DFT results

Ba3Au4In7 (C2/m) | r²SCAN | stiffness coefficient c11: 81.7 GPa | stiffness coefficient c12: 35.4 GPa | stiffness coefficient c13: 33.1 GPa | stiffness coefficient c22: 80.5 GPa | stiffness coefficient c23: 45.7 GPa | stiffness coefficient c33: 74.1 GPa